{"compound": "CaF2", "space_group": "Fm-3m", "system": "Cr migration by the interstitial mechanism, path: the lowest for long-range travel, charge +1", "method": "r2SCAN", "remark": "depends on the cell's size; the supercell may bias an open shell's anisotropy; not checked against measurements", "lowest slope of migration energy vs. tensile biaxial strain in the (001) plane among hop orientations [meV/%]": -115, "highest slope of migration energy vs. tensile biaxial strain in the (001) plane among hop orientations [meV/%]": -84, "smallest signed change in migration barrier per unit tensile strain over all orientations, uniaxial stress along [110] [meV/%]": -115, "upper limit over orientations of the slope of hopping barrier versus tensile strain, uniaxial loading along [110] [meV/%]": 70}